Computed values

r2SCAN+U run on U2PuO6 in Immm finished: mean U Bader volume = 16.0 Å³, mean Pu Bader volume = 15.5 Å³, mean O Bader volume = 12.4 Å³
r2SCAN+rVV10 run on Pb6PoS5 in C2/m finished: mean Pb Bader volume = 25.3 Å³, mean Po Bader volume = 39.4 Å³, mean S Bader volume = 28.7 Å³
r2SCAN+rVV10 run on C9H6O in P212121 finished: mean C Bader volume = 11.6 Å³, mean H Bader volume = 6.1 Å³, mean O Bader volume = 18.3 Å³
DFT (r2SCAN) run on Mn3RhS6 in R-3 finished: mean Mn Bader volume = 9.7 Å³, mean Rh Bader volume = 14.0 Å³, mean S Bader volume = 21.9 Å³
r2SCAN+rVV10 run on AlCl6Rb2Tl in P21/c finished: mean Rb Bader volume = 28.6 Å³, mean Tl Bader volume = 30.3 Å³, mean Al Bader volume = 4.2 Å³, mean Cl Bader volume = 32.7 Å³
DFT (r2SCAN) run on Pt3Ge2 in Cmcm finished: mean Pt Bader volume = 18.5 Å³, mean Ge Bader volume = 12.8 Å³
DFT (r2SCAN) run on AuPtSb2Sr in P21/m finished: mean Sr Bader volume = 19.7 Å³, mean Pt Bader volume = 26.7 Å³, mean Au Bader volume = 25.5 Å³, mean Sb Bader volume = 25.1 Å³
r2SCAN+rVV10 run on TbPo in Fm-3m finished: mean Tb Bader volume = 20.1 Å³, mean Po Bader volume = 42.4 Å³